Simulation summary

| Compound | Space group | Case | Functional | Remark | Result |
|---|---|---|---|---|---|
| Sr₂ScBiO₆ | No. 148 | - | SCAN+rVV10 | doubtful | hole mass (harmonic mean over directions) 3.025 m_e |
| AgSbS₂ | No. 62 | - | r²SCAN | - | hole mass (harmonic mean over directions) 1.412 m_e |
| NaLi3C4N4 | Pm | - | r²SCAN | doubtful: the cell isn't fully relaxed | hole mass (harmonic mean over directions) 5.480 m_e |
| BeZnS₂ | No. 33 | - | LDA | - | hole mass (harmonic mean over directions) 0.552 m_e |
| CaSnGe₃O₉ | No. 5 | - | GGA-PBEsol | doubtful | hole mass (harmonic mean over directions) 3.644 m_e |
| YLuSc₂InN₅ | No. 5 | - | GGA-PBEsol | - | hole mass (harmonic mean over directions) 0.433 m_e; energy of mixing from Y2Sc2InN5 and Lu2Sc2InN5 in the C2 structure -0.930 meV/atom |
| K4LiAg3Se4 | I-42m | - | vdW-DF | doubtful | hole mass (harmonic mean over directions) 0.540 m_e |
| LiSr4Nb3O12 | Im-3m | - | r²SCAN | doubtful | hole mass (harmonic mean over directions) 1.337 m_e |
| CdSn₅Te₅S | No. 8 | - | r²SCAN | doubtful: the gap is so narrow that the bands may be inverted | hole mass (harmonic mean over directions) 0.141 m_e |
| Lu₅SbTeO₁₂ | No. 1 | - | rev-vdW-DF2 | - | hole mass (harmonic mean over directions) 2.404 m_e; energy of mixing from Sb6TeO12 and Lu6TeO12 in the R-3 structure 15.35 meV/atom |
| Rb₃K₂CuAsP | No. 160 | - | GGA-PBEsol | doubtful | hole mass (harmonic mean over directions) 1.386 m_e |
| Cd₃HgS₄ | No. 38 | - | MS2 | - | hole mass (harmonic mean over directions) 0.274 m_e |
| Cd₄HfSn₃O₁₂ | No. 2 | - | r²SCAN | - | hole mass (harmonic mean over directions) 2.252 m_e; energy of mixing from CdSnO3 and CdHfO3 in the Pnma structure -2.996 meV/atom |
| Cs₄RbCuSb₂ | No. 166 | - | mBEEF | - | hole mass (harmonic mean over directions) 1.138 m_e |
| Ba₂SrCaO₄ | No. 123 | - | rSCAN | doubtful | hole mass (harmonic mean over directions) 0.874 m_e |
| Sr2SnI6 | C2/m | sheet, 2 layers | r²SCAN+rVV10 | - | hole mass (harmonic mean over directions) 1.184 m_e |
| CsMgTlF₄ | No. 107 | - | GAM | - | hole mass (harmonic mean over directions) 1.409 m_e |
| GaScAlN₂P | No. 8 | - | r²SCAN | doubtful | hole mass (harmonic mean over directions) 0.505 m_e |
| Ir₂I₅Br | No. 8 | - | rVV10 | doubtful | hole mass (harmonic mean over directions) 1.891 m_e |
| KBaSb | No. 216 | - | r²SCAN | doubtful | hole mass (harmonic mean over directions) 1.188 m_e |
| Sr₄Bi₂O | No. 139 | - | PBEsol+D3(BJ) | - | hole mass (harmonic mean over directions) 0.161 m_e |
| Al₅InP₂As₃Sb | No. 25 | - | r²SCAN | - | hole mass (harmonic mean over directions) 0.311 m_e; shear modulus (Hill average) 41.74 GPa; Young's modulus (Hill average) 105.2 GPa; energy of mixing from In6P2As3Sb and Al6P2As3Sb in the Pmm2 structure 10.61 meV/atom; Poisson's ratio (Hill average) 0.260; Vickers hardness (empirical estimate) 6.303 GPa |
| ZrTiS₄ | No. 10 | - | r²SCAN | - | hole mass (harmonic mean over directions) 0.307 m_e |
| Be₂Zn₂Te₃S | No. 8 | - | BEEF-vdW | - | hole mass (harmonic mean over directions) 0.279 m_e; energy of mixing from BeZnTe2 and BeZnS2 in the R3m structure 86.71 meV/atom |
| Y₂TaNbN₄O₂ | No. 5 | - | vdW-DF2 | - | hole mass (harmonic mean over directions) 1.695 m_e |
| Sr₂AlGeAs | No. 11 | - | LAK | - | hole mass (harmonic mean over directions) 0.238 m_e |
| Al₂TaNbO₈ | No. 3 | - | TASK | - | hole mass (harmonic mean over directions) 1.689 m_e; median energy of the optical transitions 9.790 eV |
| Cs₃RbAg₂PAs | No. 6 | - | HLE16 | - | hole mass (harmonic mean over directions) 2.439 m_e |
| Li₂BaGeO₄ | No. 121 | - | BEEF-vdW | doubtful | hole mass (harmonic mean over directions) 1.296 m_e |
| KIBr₂ | No. 166 | - | N12 | doubtful | hole mass (harmonic mean over directions) 2.267 m_e |
| Rb2NaRhCl6 | P-3m1 | - | mBEEF | - | hole mass (harmonic mean over directions) 4.147 m_e |
| Cs₂KRbTeSe₅ | No. 8 | - | optPBE-vdW | - | hole mass (harmonic mean over directions) 1.749 m_e; energy of mixing from Cs2KRbTe6 and Cs2KRbSe6 in the Cm structure -24.68 meV/atom |